Calculated properties

Q: What does HSE give for zircon-type NdCrO$_4$ (remark: 4f levels left out)?
A: The theoretical E$_g$ is 1.91 eV.

Task: estimate the r²SCAN result for Sc$_5$In$_2$O$_2$ in Imma (remark: the magnetic order is undecided).
Answer: maximum magnetic moment on an individual atom 0.08 μB, saturation magnetic polarisation J$_s$ 0.04 T, magnitude of the spin polarisation P at the Fermi energy 31 % and energy by which FM order is favored over the best competing order 1 meV per magnetic atom

Q: What does r2SCAN+rVV10 give for SrAg in P6$_3$/mmc?
A: The bulk modulus is 24 GPa.

Q: What does r2SCAN+U give for A-site-ordered spinel LiInCr$_4$S$_8$?
A: The maximum magnetic moment on an individual atom is 2.85 μB, the saturation magnetic polarisation J$_s$ is 0.53 T and the energy by which FM order is favored over the best competing order is 7 meV per magnetic atom.

Task: estimate the PET-OMat result for UZr3N4 in P2/c (temperature: 1600).
Answer: thermal expansion anisotropy (α$_{max}$ − α$_{min}$ along the cell axes) from 300 K to 1600 K in MD with a universal potential 0.5 10⁻⁶/K

Q: What does the study of doping limits (r2SCAN+rVV10, against HSE06's band edges) give for YZnPO in R$\bar{3}$m?
A: The depth of the n-type pinning level below the bottom of the conduction band is 0.68 eV, the p-type doping limit relative to the valence band maximum is -0.75 eV and the lower of the two doping limits, each measured into the gap from its band edge is -0.75 eV.

Q: What does vdW-DF3-opt2 give for In3Se4 in R-3m?
A: The E$_{form}$ is -0.50 eV per atom.

Q: What does r²SCAN give for the (115) Pd$_{15}$AgSn$_4$ surface in P4/mmm (remark: on (115), nearest to Pd)?
A: The r2SCAN activation energy for dissociation of adsorbed H$_2$O is 1.12 eV, the r2SCAN activation energy for H$_2$O dissociation from the gas phase is 0.75 eV, the adsorption energy ΔE$_{ads}$ of H$_2$O dissociated into neighboring fragments, calculated with r2SCAN is -0.23 eV and the r2SCAN TS energy for H$_2$O dissociation relative to the gas-phase molecule and clean surface is 0.745 eV.

Task: estimate the r2SCAN+rVV10 result for Mg$_2$Pb$_2$As$_3$P in C2.
Answer: magnetic moment per atom 0.00 μB/atom

Q: What does HSEsol give for Pb$_{11}$MgSn$_4$Te$_{16}$ in Cm?
A: The E$_{form}$ is -0.43 eV per atom.

Q: What does r²SCAN give for BaPt5Ge12 in C2/m?
A: The E$_{form}$ is -0.39 eV per atom.

Task: estimate the r2SCAN+rVV10 result for chalcopyrite LiInTe2 in I-42d.
Answer: E$_{form}$ -0.75 eV per atom

Q: What does r²SCAN give for Mg$_2$CrRh$_5$B$_2$ in P4/mbm?
A: The bulk modulus is 185 GPa.

Q: What does HSE give for Rb$_2$Sn$_3$Br$_8$ in C2/m?
A: The theoretical E$_g$ is 3.27 eV.

Task: estimate the HSE result for Pr3NbO7 in Cmcm (remark: 4f levels left out).
Answer: theoretical E$_g$ 4.29 eV

Task: estimate the r²SCAN result for PtCdSi in P4/nmm.
Answer: magnetic moment per atom 0.00 μB/atom

Task: estimate the r²SCAN result for Ag$_2$AlBSe$_4$ in I$\bar{4}$.
Answer: E$_{form}$ -0.42 eV per atom

Task: estimate the the study of adsorption in HSE06+D4 (starting from r2SCAN's structures) result for the (10$\bar{1}$0) Ti$_4$SiN$_3$ surface in P6$_3$/mmc.
Answer: energy of adsorption of oxygen from D4-corrected HSE06 -1.59 eV

Q: What does r²SCAN give for CaYHfCu$_4$Ge$_4$ in Imm2?
A: The G-modulus is 71 GPa and the Young's modulus E is 175 GPa.

Task: estimate the r²SCAN result for CaCrO4·H2O in Pbca.
Answer: E$_{form}$ -2.03 eV per atom

Q: What does r²SCAN give for RuSi$_{15}$N$_{32}$ in R$\bar{3}$?
A: The E$_{form}$ is -0.52 eV per atom.

Q: What does r2SCAN, against HSE06's band edges give for La$_{\mathrm{Zr}}$ in MgZrO$_3$ in R3c?
A: The acceptor energy level E$_A$ measured from the top of the valence band is 1.48 eV and the deepest defect transition level, from the nearer of the VBM and CBM is 1.48 eV.

Task: estimate the GGA-PBEsol result for Nb$_2$C in P$\bar{3}$m1.
Answer: E$_{form}$ -0.54 eV per atom
As measured, Nb2C (hexagonal) has a formation enthalpy of -186.2 kJ/mol (298 K).

Task: estimate the r²SCAN result for MgTi$_{11}$B$_{24}$ in R$\bar{3}$m.
Answer: G-modulus 262 GPa and Young's modulus E 583 GPa